Computed values

La3Cu4Sn2Ge2 (Immm) was studied in r2SCAN, where its interband ε2 (0.5 eV) equals 24, its interband ε2 (0.75 eV) equals 12, its interband ε2 (1 eV) equals 17, its interband ε2 (1.25 eV) equals 26, its interband ε2 (1.5 eV) equals 23 and its interband ε2 (2 eV) equals 20. Within r²SCAN+rVV10, Hg2SiTe4 (I-42m) is found to have a nearest neighbours (Si–Te) of 2.52 Å and a nearest neighbours (Hg–Te) of 2.83 Å.